DFT results

Formula & Space group & System & Functional & Result \\
\hline
CaHISe & Pnma & - & G0W0 with spin-orbit coupling & computed band gap 5.75 eV \\
BLaPt₂ & P6₂22 & NSP calculation & r²SCAN & crystal density 12.63 g/cm3; cohesive energy (E_coh) 6.36 eV/atom; electronic DOS g(E_F) 0.256 per eV per atom \\
AlIrMgPt & F-43m & - & GGA-PBEsol & magnetization M 0.00 μB per atom \\
PbBi2Po4 & R-3m & - & r²SCAN+rVV10 & crystal density 9.50 g/cm3; decomposition energy (negative if stable) -4 meV per atom; cohesive energy (E_coh) 2.78 eV/atom \\
AsKS₄Zr₃ & P2/m & - & r²SCAN+rVV10 & V/N 24.5 Å3/atom \\
I₂Te₂Zn₃ & P-4m2 & - & G0W0 from r²SCAN (with r²SCAN's spin-orbit coupling added) & computed smallest direct gap from G0W0 with spin-orbit coupling 2.92 eV; computed difference between the direct and fundamental band gaps (G0W0+SOC) 0.00 eV \\
In2ZrBr6 & R-3 & - & r²SCAN+rVV10 with independent particles and HSE06's gap, at long wavelengths & Δn(ω→0) in the IPA 0.099; n(0) (IPA) 2.24 \\
AuSr₂ & I4/mmm & - & r²SCAN & resistivity ρ at 300 K 17.0 μΩ-cm \\
In2TeCl6 & Fm-3m & - & HSE & computed minimum vertical gap between the valence and conduction bands 3.27 eV \\
CsCaTaO4 & R-3 & gap: HSE06, wavelength: 589, thickness: 500 & an independent-particle absorption spectrum (r²SCAN, shifted to HSE06's gap) & computed optical absorption edge minus bandgap 0.38 eV; polarization-dependent absorption edge shift 0.25 eV; α at λ = 589 nm 0.00 per μm; theoretical maximum solar cell efficiency for a film 500 nm thick 0.0 %; RI at 589 nm 1.72; 589 nm birefringence 0.030 \\
LuNiBN & P4/nmm & - & r²SCAN & width of the hyperbolic energy window 0.00 eV; smallest principal value of ħω_p 4.42 eV; quasi-static Q_LSPR (−ε_1/ε_2) at 633 nm 0.00 \\
Cl₂I₂MgTl₂ & I4/mmm & - & r²SCAN+rVV10 & formation energy -1.34 eV/atom \\